formation of the O⁺ fragment ion from gaseous InO(OH)⁺ by neutral loss of In(OH) was studied in ωB97M-V//ωB97X-D3(BJ) (remark: not checked against measurements), where its 0 K dissociation energy equals 6.89 eV.

An O atom (bonded to 1 In, 1 Ga and 1 Zn at 1.84 to 2.12 Å) in InGaZnO4 (amorphous) (quenched sample no. 6, free of defects) was studied in HSE06 on r²SCAN geometries (remark: such values missed their lab check; a learned potential made the glass), where its ¹⁷O C_Q equals 4.13 MHz.

Within r²SCAN-D4//PBE0-D3(BJ), the gas-phase reaction Si(OMe)3(iPr-amd) → Si(OMe)3 + iPr-amd (iPr-amd: N,N'-diisopropylacetamidinato) (remark: not checked against measurements) is found to have a bond dissociation enthalpy at 298 K of 388.2 kJ/mol.

Within HSE06-D3(BJ)//r²SCAN+rVV10, the reaction N-H* + HfCp(NMe2)3 → N-Hf(C5H5)(NMe2)2* + HNMe2 (HfCp(NMe2)3 = (cyclopentadienyl)tris(dimethylamido)hafnium) at a full inhibitor layer of hexafluoroacetylacetone (enol) (bound by Hhfac + NH2* → C5HO2F6* + NH3; 1.7 per nm²) on NH2/NH-terminated amorphous Si3N4 (4.3 NH2/nm², 4.3 NH/nm²) (surface cell area 1.16 nm²) (remark: not checked against measurements; an unconfirmed saddle; its edge-sharing tetrahedra may be unusually reactive; one patch of a glass that a learned potential made; the slab has a lower form) is found to have an apparent activation energy relative to the separated reactants of 1.40 eV, a transition-state energy relative to the adsorbed state of 2.00 eV and a ΔE_TS = E_TS(with inhibitor) − E_TS(without inhibitor), best site on each surface of 1.99 eV.

Within rev-vdW-DF2, I in place of one Pt atom 4.6 Å below the Pt(111) surface (remark: this method missed its lab check on pure metals) is found to have a reaction energy for substituting I for Pt, consuming HI(g) and yielding ½ H2(g) and Pt(s) of 1.96 eV.

Within scalar-relativistic r²SCAN, the Nb–Ta pair (neutral atoms, isolated) (best candidate found for the electronic ground state) is found to have a HOMO energy at 1.4 Å of -3.34 eV, a HOMO energy at 1.5 Å of -2.95 eV, a HOMO energy at 1.6 Å of -3.56 eV, a HOMO energy at 1.8 Å of -3.40 eV and a HOMO energy at 2 Å of -4.04 eV.

Within r2SCAN, Si_As at the As core of the Frank partial bounding an intrinsic stacking fault in gallium monoarsenide (GaAs) (space group F-43m) (b = 1/3⟨111⟩, line direction ⟨110⟩, stacking fault on (111), lowest-energy core structure found, one defect per 16.0 Å of dislocation line) (remark: not checked against measurements; includes the potential of a charged line, which depends on the cell) is found to have a Fermi level above the bulk VBM at which the defect at the core changes between charge states +1 and 0 of 0.22 eV and a Fermi level above the bulk VBM at which the defect at the core changes between charge states 0 and -1 of 0.28 eV.

Within r2SCAN, a Cl_i center in elemental silicon (Si) (lowest-energy state along the hop path) (remark: this method missed its lab check) is found to have a lowest eigenvalue of the elastic dipole tensor in charge state +1, with the Fermi level at the VBM (positive for lattice expansion) of 5.0 eV, a middle eigenvalue of the elastic dipole tensor, charge state +1, E_F at the valence band maximum (positive for lattice expansion) of 6.4 eV and a P_max(q = +1, E_F = E_VBM), largest eigenvalue of the elastic dipole tensor (positive = expansion) of 26.9 eV.

A Li_Mg center in magnesium monoxide (MgO) (ground-state structure at each charge state q) was studied in HSEsol (remark: not checked against measurements), where its trap level E_t − E_v (0/−) equals 0.33 eV, its pressure coefficient of ε(0/-1) − E_V equals 1 meV/GPa and its pressure coefficient of E_C − ε(0/-1) equals 63 meV/GPa. In experiments on MgO (Fm-3m), the defect level above the valence band is 0.69 eV (single crystal, for Li, acceptor, Li on Mg site, [Li]0 to [Li]- + hole, thermal activation energy of relaxation, thermally stimulated depolarization).

Within PBE0-D3(BJ) on r²SCAN+rVV10 geometries, the reaction Si-N + H2 → Si-H + H-N of one molecule with one Si-N bond in amorphous SiBCN (hydrogen content 8 at.%, cell composition Si28B24N54C8H10) (one reaction site selected for a low transition state, bond length 1.82 Å, 4 N on the attacked Si, 1 B and 2 Si on the leaving N, angles to that bond at N of 78° and 136°) (remark: the glass is a bond-switching model; this glass's gap and easiest reactions may be those of defects; the molecule splits at another bond first) is found to have a calculated band gap E_g of the simulation cell (Γ point, product) of 4.01 eV.

Within ωB97M-V//PBE0-D3(BJ) in PySCF, the gas-phase reaction In(OMe)3 + NH3 → In(NH2)(OMe)2 + MeOH (remark: not checked against measurements) is found to have a 298 K reaction enthalpy of 6.6 kJ/mol.

Within optB88-vdW//rev-vdW-DF2, the reaction Rh(Me-amd)(CO)2* → Rh(CH3NC(CH3)NCH2)(CO)2* + H* on Al/Rh-terminated RhAl(110) (Me-amd: N,N'-dimethylacetamidinate) (remark: this method puts whole depositions too far uphill) is found to have a ΔE_rxn (species adsorbed separately) of -0.05 eV.

Within B3LYP-D4/C-PCM, aqueous SiH(OSiH3)2-OSiH3 (before any attack on the bond shown by the dash) is found to have a Si–O_LG distance (LG: leaving group) of 1.628 Å.

Within scalar-relativistic r²SCAN, the Ag–Ta pair (neutral atoms, isolated) (lowest electronic state found, classical scattering, repulsive part of the potential, vs. center-of-mass energy) (remark: not checked against measurements) is found to have a transport cross section at 100 eV of 5.06 Å², a transport cross section at 300 eV of 3.33 Å², a transport cross section at 1000 eV of 1.97 Å² and a transport cross section at 3000 eV of 1.12 Å².

An unsupported (110) film with a thickness of 0.68 nm, made of tungsten silicide (WSi2) (space group I4/mmm) (slab of 3 atomic layers, ordered H adlayer (5.6 atoms/nm²) on the top surface) was studied in RPBE on rescaled r²SCAN geometries, where its electronic density of states D(E_F) per atom of the conducting material equals 0.736 states/(eV atom).

Within r²SCAN+rVV10, o-HfO2 (Pca2₁, polar) ((101) epitaxial film, in-plane biaxial strain +3%) (remark: not checked against measurements) is found to have a one third of the trace of the static dielectric tensor at fixed strain of 25.3, a static relative permittivity ε_r along the film normal at constant strain of 21.9, an average ion-clamped dielectric constant ε_∞ of 4.72, a clamped static relative permittivity along a (long axis) of 19.9, a static dielectric constant along b at fixed strain of 28.9 and an ε_cc(0) at fixed strain, c being the polar axis of 27.2.

One CO2 molecule in amorphous SiO2 of low density (at one cell's bottleneck, in a ring of 12 Si and 12 O atoms, centred 2.91 Å from the nearest atom of the undisturbed glass, closest contact O to O 2.93 Å) was studied in r²SCAN+rVV10 (remark: the glass is a bond-switching model; one of the path's saddles is unconfirmed, so the barrier may be too low; the top is approximate, as no saddle converged), where its length of the diffusive jump over the energy barrier equals 1.6 Å, its max net atomic shift over the hop (glass atoms only) equals 0.5 Å, its energy barrier for that single jump from its higher-energy side at coarser settings equals 0.01 eV and its E_TS − E(deeper site) for that single hop at coarser settings equals 0.09 eV.

An unsupported (110) film with a thickness of 0.42 nm, made of titanium monoaluminide (TiAl) (space group P4/mmm) (3-atomic-layer film, symmetric Al termination, indexed in the four-atom cell setting) was studied in PBEsol on rescaled r²SCAN geometries (remark: not checked against measurements), where its per-atom excess energy E_exc vs. bulk (0 K, extra atoms vs. Al metal) equals 0.665 eV per atom and its 0 K surface excess energy per nominal area with a metallic Al reservoir for off-stoichiometric atoms equals 1.42 J m-2.

Within r2SCAN, an In atom (with a share of the trapped electrons; neighbours O at 2.07, 2.22 and 2.39 Å; nearest metal Zn at 2.75 Å; 1.7 Å from the defect) at an O vacancy (charge 0; the missing O was bonded to 1 In, 2 Ga and 1 Zn; nearest metals In at 1.7 Å, Ga at 2.0 Å, Zn at 2.1 Å, Ga at 2.2 Å and In at 3.7 Å) in a-InGaZnO (In:Ga:Zn = 3:1:2) (remark: not checked against measurements; a learned potential made the glass; it may ionize in a larger cell; with the core hole its sign may differ) is found to have an initial-state In 1s core-level binding energy shift relative to the In average in the defect-free film of 0.16 eV and a ΔE_B(In 1s, initial state) with respect to the same site in the defect-free cell of -0.05 eV.

gaseous WCl4(OH) (name: tetrachloro(hydroxo)tungsten) was studied in ωB97M-V without VV10//ωB97X-D3(BJ) (remark: not checked against measurements), where its rotationally averaged electronic polarisability in the static limit equals 16.6 Å3.

the gas-phase dissociative ionization e⁻ + CuCl(C2Me2) → Cu(C2Me2)⁺ + Cl + 2 e⁻ (C2Me2: 2-butyne) was studied in B2GP-PLYP-D3(BJ)//ωB97X-D3(BJ) (remark: not checked against measurements), where its E_th (thermochemical, 0 K) equals 10.76 eV.

F⁻ attack on SiH2(OSiH3)–OSiH3 (molecular model of hydrogen silsesquioxane) in water with cleavage of the Si–O bond (3 added explicit waters, c(etchant) = 1 mol/L, along the associative path) was studied in ωB97M-V/C-PCM//B3LYP-D4 (remark: this method missed its lab check), where its Gibbs free energy of association of the separated reactants into the reactant complex at 25 °C equals 49.0 kJ/mol, its free energy of the adduct intermediate relative to the isolated reactants at 25 °C equals 18.6 kJ/mol and its ΔG_PC relative to isolated reactants (T = 25 °C) equals 31.8 kJ/mol.

an O vacancy near the Si(001)/SiO2 boundary (model no. 2) (5.2 Å from interface 1 in a-SiO2, coordinated by 2 Si) was studied in TASK (remark: one site in one model; one charge is only metastable; the same calculation in HSE06 missed its lab check), where its trap energy E_T − E_V for the +2/0 transition, referenced to the Si valence band equals -1.01 eV and its trap energy E_T − E_V for the +1/0 transition, referenced to the Si valence band equals -2.09 eV.

NiAs-type platinum monobismuthide was studied in r²SCAN + SOC + Boltzmann transport (remark: the same calculation in r2SCAN missed its lab check), where its a-axis phonon-limited resistivity at 295 K equals 13.8 μΩ-cm, its ρ_c(295 K), phonon-limited equals 20.2 μΩ-cm and its direction-averaged phonon-limited resistivity at 295 K equals 15.5 μΩ-cm.